Simulation summary

Calculations on Ti on Hf's site next to interstitial N in monoclinic HfO2 in P21/c (charge +1, atom: Ti with 1 N at 2.01 Å and 7 O at 2.04 to 2.17 Å, part of the defect) with PBEsol ΔSCF on r2SCAN geometries (remark: such values missed their lab check, which had only other elements) yield a core-level Ti 2p binding-energy shift (relative to Ti on Hf's site at charge 0) of -0.36 eV.